| compound | space group | system | functional | remark | energy of substitution [eV] |
|---|---|---|---|---|---|
| AlOSc₃ | Pm3̄m, no. 221 | point defect Zn_Al, 1 in 8 | r2SCAN meta-GGA | - | 0.15 |
| Br₃Ca₃Sb | Pm3̄m, no. 221 | point defect Si_Sb, 1 in 4 | AM05 | doubtful: it includes the strain energy of another functional's geometry | 2.37 |
| Al₄RhRu₃ | P4/mmm, no. 123 | point defect Sn_Al (next to 4 Rh and 4 Ru), 1 in 16 | r2SCAN meta-GGA | - | 1.55 |
| Ca2Ir3PtSi4 | C222 | Al substituting for Si (site 2 of 3), 1 in 12 | SCAN+rVV10 | doubtful: it includes the strain energy of another functional's geometry | -0.09 |